First-principles data

Within DD-PBE0 on HSE06 geometries, interstitial As in diamond cubic Si (Fd-3m) (charge 0, spin 1/2, about Cs symmetry, nucleus: Si with 1 As at 2.27 Å and 3 Si at 2.28 to 2.37 Å, 2.27 Å from the atom with the most spin) is found to have a site spin magnetisation (Voronoi-cell integration) of 0.064 electrons.
an isolated neutral Li–Cs atom pair (different orbitals for different spins, lowest state found) was studied in scalar-relativistic r2SCAN, where its ⟨S^2⟩ at 1.4 Å separation equals 2.00, its ⟨S^2⟩ at 1.5 Å separation equals 2.00, its ⟨S^2⟩ at 1.6 Å separation equals 2.00, its ⟨S^2⟩ at 1.8 Å separation equals 2.00, its ⟨S^2⟩ at 2 Å separation equals 2.00 and its ⟨S^2⟩ at 2.2 Å separation equals 0.19.
The reaction Hf(MeCp)2Me(OMe) → C14H19HfO* + H* (by C-H scission; Hf(MeCp)2Me(OMe) = methoxo(methyl)bis(methylcyclopentadienyl)hafnium) at a full inhibitor layer of ethanol (bound by EtOH → C2H5O* + ½ H2; 5.7 per nm²), less one molecule per cell, on clean (0001) surface of ruthenium (lateral cell area: 1.57 nm²) was studied in rev-vdW-DF2//r2SCAN+rVV10 (remark: not checked against measurements; an unconfirmed saddle; the inhibitors move aside, over an unknown barrier), where its transition-state energy referenced to the reactants at infinite separation equals 0.41 eV, its barrier height measured from the adsorbed state equals 0.97 eV and its inhibitor-induced shift in transition-state energy (inhibited minus uninhibited surface, each at its best site) equals 2.13 eV.
Within DFT-HSE06, Ga-site Tc in monoclinic Ga₂O₃ (4-fold O-coordinated Ga site, mean distance 1.84 Å, total magnetic moment 1 μB for q = +3 and 2 μB for q = +2, metastable configuration for q = +2) (remark: from an extrapolated curve; such barriers missed their lab check, and real ones can be far lower) is found to have a ΔEb for electron capture, q = +3 (classical, from potential energy curves along the configuration coordinate) of 0.87 eV.
Within r2SCAN-D4//PBE0-D3(BJ), the gas-phase reaction SbF → Sb + F is found to have a bond dissociation enthalpy (BDE) at 298 K of 410.2 kJ mol⁻¹.
Within DFT-r2SCAN, an In atom (bonded to 6 O at 2.14 to 2.38 Å) in InGaZnO₄ in the amorphous phase (sample 5, generated by quenching, no defect introduced) (remark: such values missed their lab check, which had only other elements; a learned potential made the glass; the sign means little, as η is near 1) is found to have a ¹¹⁵In quadrupolar coupling constant C_Q of 151 MHz and a ηQ of 0.94.
Ti in place of one Ni atom 1.7 Å below the ferromagnetic Ni(100) surface was studied in rev-vdW-DF2, where its Ti z-coordinate relative to the top atoms of the clean slab (positive towards vacuum) equals -1.60 Å, its Ti displacement from the ideal lattice site equals 0.09 Å, its distance from the titanium atom to its nearest nickel neighbor equals 2.45 Å, its Bader charge on Ti equals 1.27 e, its change in the slab's magnetic moment equals -3.7 μB and its maximum atomic displacement d_max in the host equals 0.09 Å.
An O atom (bonded to 1 In and 3 Zn at 1.99 to 2.15 Å) in amorphous In-Ga-Zn oxide (In:Ga:Zn = 1:1:4) (defect-free, quenched sample 1) was studied in HSE06 on r2SCAN geometries (remark: such values missed their lab check; a learned potential made the glass; the sign means little, as η is near 1), where its C_Q (e²qQ/h) of ¹⁷O equals -1.90 MHz.
Within LDA on r2SCAN+rVV10 geometries, an isolated TiO₂(101) slab of 6 cation layers cleaved from bulk anatase (I41/amd) (clean surface) (remark: not checked against measurements) is found to have an E_surf (mean of both faces) of 0.80 J/m^2 and an absolute electrostatic potential energy difference between the vacuum regions on either side of the slab of 0.01 eV.
Ga-doped monoclinic Hf₀.₅Zr₀.₅O₂ (P21/c) with Ga on 12.5% of cation sites and charge-compensating vacancies on 3.12% of O sites (epitaxial constraint: polar phase (111), biaxial strain +2%, orientation of lowest energy for this phase, 1 SQS, Hf₁₄Zr₁₄Ga₄O₆₂) was studied in DFT (LDA) (remark: not checked against measurements), where its average clamped static dielectric constant equals 19.2, its clamped static out-of-plane κ for a long axis about 55° and a 2-fold axis about 55° to the film normal, the normal lying in the obtuse angle equals 19.6, its orientationally averaged ε∞ equals 5.17, its smallest eigenvalue of the static εr tensor at zero strain change equals 17.3, its median principal value of the static relative permittivity tensor, constant strain equals 19.8 and its largest principal static dielectric constant at fixed strain equals 20.6.
the aqueous oxidation of the Si-Si bond of Si(OSiH3)(SiH3)(OH)-SiH3 (a cluster model of silicon with oxygen) by H2O2 (3 further explicit waters, etchant at 1 mol/L, multistep oxidation) was studied in ωB97M-V/C-PCM//B3LYP-D4 (remark: this method missed its lab check), where its overall free-energy barrier ΔG‡ (25 °C, largest climb from the reactants or any earlier minimum) equals 98.5 kJ mol⁻¹ and its per-bond log10 TST rate (rate in s⁻¹) for 1 M etchant at T = 25 °C equals -4.5.
gaseous SiMe2(NC4H8) (name: dimethyl(pyrrolidino)silicon) was studied in ωB97X-D3(BJ), where its stockholder (Hirshfeld) charge on Si equals 0.26 e, its Hirshfeld charge per methyl ligand equals -0.09 e, its Hirshfeld charge on the pyrrolidino ligand equals -0.08 e, its Hirshfeld spin density on Si equals 0.68, its Hirshfeld ρs per Me ligand equals 0.08 and its Hirshfeld spin population on the pyrrolidino ligand equals 0.15.